DFT results

Compound  Space group  Case  Theory  Result  observed
NbSn₂  C2/m, monoclinic  spin-paired calculation  r2SCAN  density 8.03 g/cm³; cohesive energy 4.38 eV/atom; states at Fermi level 0.531 per eV per atom  NbSn2 (Fddd): density = 8.08 g/cm³
ScMnSi(303̄1) slab  P6̄2m, hexagonal  -  r2SCAN  surface energy 1.81 J/m²  -